Formula; Symmetry; Case; Theory; Remark; Result
Mg3Pt2Cd2; R-3m; on the lattice of Mg3Pt2In2; optPBE-vdW; -; density of states within about 0.2 eV of the Fermi energy 0.369 states/eV per atom
InGa2; I4/mmm; +3% biaxial strain in the (001) plane, other dimensions held; r2SCAN meta-GGA; -; "density of states within about 0.2 eV of the Fermi energy 0.415 states/eV per atom; mean Fermi velocity ⟨v_F⟩ 13.56 10⁵ m/s"
hexagonal WVS2Se2; P-6m2; -; rVV10; -; "density of states within about 0.2 eV of the Fermi energy 0.404 states/eV per atom; DOS spin polarization near E_F -53.52 %; Hill-averaged shear modulus G_H 31.15 GPa; Hill-averaged Young's modulus 77.80 GPa; C11 174.2 GPa; C12 42.24 GPa"
cubic Zn2Ge; Fm-3m; -; GGA-PBEsol; -; "density of states within about 0.2 eV of the Fermi energy 0.209 states/eV per atom; mean Fermi velocity ⟨v_F⟩ 10.32 10⁵ m/s"
tetragonal CaAuGa6; P4/mmm; at 5 GPa; vdW-DF; -; density of states within about 0.2 eV of the Fermi energy 0.237 states/eV per atom
Cu2RhCo4Ni; P4/mmm; on the lattice of Ir2RhCo4Ni; rVV10; -; "density of states within about 0.2 eV of the Fermi energy 1.572 states/eV per atom; DOS spin polarization near E_F -76.14 %; highest spin magnetic moment among all atomic sites 1.804 Bohr magnetons; m_L (most magnetic element) 0.128 Bohr magnetons"
rhombohedral V5W2; R-3m; -; GGA-PBEsol; -; "density of states within about 0.2 eV of the Fermi energy 1.233 states/eV per atom; Hill-averaged shear modulus G_H 57.27 GPa; Hill-averaged Young's modulus 158.6 GPa; C11 304.2 GPa; C12 182.9 GPa; C13 197.8 GPa"
Zr2S3Se; Cm; -; HLE17; -; density of states within about 0.2 eV of the Fermi energy 0.199 states/eV per atom
orthorhombic CrMoAs2; Pmc2_1; -; r2SCAN-L; -; density of states within about 0.2 eV of the Fermi energy 0.811 states/eV per atom
tetragonal In2Cu2BiSb; P-4m2; -; MS-B86bl; doubtful: the k-mesh, or the interpolation on it, may be too coarse; density of states within about 0.2 eV of the Fermi energy 0.505 states/eV per atom
tetragonal BaMg2LaFe; P4/mmm; -; LAK; -; density of states within about 0.2 eV of the Fermi energy 0.796 states/eV per atom
PdSn4; Ccce; +1% biaxial strain in the (001) plane; OFR2; doubtful; density of states within about 0.2 eV of the Fermi energy 0.396 states/eV per atom
fluorite-type PbO2; -; at 1.5 GPa; GGA-PBEsol; -; "density of states within about 0.2 eV of the Fermi energy 0.276 states/eV per atom; mean Fermi velocity ⟨v_F⟩ 2.174 10⁵ m/s"
hexagonal Ti4SnSiC2; P-6m2; -0.5% uniaxial strain along [11-20]; GGA-PBEsol; -; "density of states within about 0.2 eV of the Fermi energy 0.399 states/eV per atom; strain energy 0.274 meV atom⁻¹; applied uniaxial stress (σ > 0 for tension) -1.256 GPa"
orthorhombic Ru2Co3Ga; Cmmm; -; r2SCAN-L; -; "density of states within about 0.2 eV of the Fermi energy 0.894 states/eV per atom; DOS spin polarization near E_F -2.03 %; highest spin magnetic moment among all atomic sites 1.020 Bohr magnetons"
tetragonal TiAu4; I4/m; -; HSE06 hybrid DFT; doubtful: the average over energy may be far from the value at the Fermi level itself, and can even change the other way; density of states within about 0.2 eV of the Fermi energy 0.360 states/eV per atom
tetragonal IrPtNi2Al4; I4mm; +1.5% uniaxial strain along [110]; TM; -; density of states within about 0.2 eV of the Fermi energy 0.467 states/eV per atom
tetragonal Au2InSn; P4/mmm; -; TM; -; density of states within about 0.2 eV of the Fermi energy 0.398 states/eV per atom
monoclinic W2ReS3Se3; Cm; -; SOGGA; -; density of states within about 0.2 eV of the Fermi energy 0.500 states/eV per atom
tetragonal SrMnZnP; P4/nmm; -; r2SCAN+rVV10; -; "density of states within about 0.2 eV of the Fermi energy 0.560 states/eV per atom; DOS spin polarization near E_F -22.91 %; highest spin magnetic moment among all atomic sites 2.212 Bohr magnetons"
tetragonal SrPdSb3; I4mm; -; r2SCAN meta-GGA; -; "density of states within about 0.2 eV of the Fermi energy 0.386 states/eV per atom; Hill-averaged shear modulus G_H 12.80 GPa; Hill-averaged Young's modulus 35.91 GPa; C11 79.77 GPa; C12 65.62 GPa; C13 43.62 GPa"
orthorhombic Co3Ni3Pt2; Pmmm; -; GGA-PBEsol; -; "density of states within about 0.2 eV of the Fermi energy 1.132 states/eV per atom; DOS spin polarization near E_F -68.84 %; highest spin magnetic moment among all atomic sites 1.802 Bohr magnetons"
rhombohedral CoPd5; R32; -; GGA-PBEsol; -; "density of states within about 0.2 eV of the Fermi energy 1.356 states/eV per atom; DOS spin polarization near E_F -65.82 %; highest spin magnetic moment among all atomic sites 2.160 Bohr magnetons"
Rh; Fm-3m; +1.2% uniaxial strain along [111]; WC; -; "density of states within about 0.2 eV of the Fermi energy 1.344 states/eV per atom; mean Fermi velocity ⟨v_F⟩ 5.970 10⁵ m/s"
CdZn2BiSb; P-3m1; -1% biaxial strain in the (0001) plane; N12; -; "density of states within about 0.2 eV of the Fermi energy 0.348 states/eV per atom; strain energy 1.586 meV atom⁻¹; mean in-plane stress (negative in compression) -0.862 GPa"
rhombohedral Hf2NiAl3; R-3m; -; WC; -; density of states within about 0.2 eV of the Fermi energy 0.878 states/eV per atom
trigonal ZrTiVN3; P3m1; +2.4% biaxial strain in the (0001) plane; revTPSS; -; "density of states within about 0.2 eV of the Fermi energy 0.547 states/eV per atom; strain energy 14.69 meV atom⁻¹; mean in-plane stress (negative in compression) 9.640 GPa"
orthorhombic V2IrRh; Cmmm; +5.4% shear strain between [100] and [001]; HSE06 hybrid DFT; -; density of states within about 0.2 eV of the Fermi energy 0.227 states/eV per atom
cubic TiCoCu4; F-43m; -; MS1; -; "density of states within about 0.2 eV of the Fermi energy 0.647 states/eV per atom; DOS spin polarization near E_F -18.81 %; highest spin magnetic moment among all atomic sites 1.775 Bohr magnetons"
HfNb2WC3; R3m; -; r2SCAN meta-GGA; -; density of states within about 0.2 eV of the Fermi energy 0.346 states/eV per atom
hexagonal TiCoGe; P-62m; +1.6% uniaxial strain along [0001], other dimensions held; GGA-PBEsol; -; "density of states within about 0.2 eV of the Fermi energy 0.802 states/eV per atom; DOS spin polarization near E_F 2.74 %; highest spin magnetic moment among all atomic sites 0.059 Bohr magnetons; strain energy 2.744 meV atom⁻¹; applied uniaxial stress (σ > 0 for tension) 4.304 GPa"
tetragonal Ta2Co; I4/mcm; +3% uniaxial strain along [110]; r2SCAN meta-GGA; doubtful: the average over energy may be far from the value at the Fermi level itself, and can even change the other way; density of states within about 0.2 eV of the Fermi energy 0.830 states/eV per atom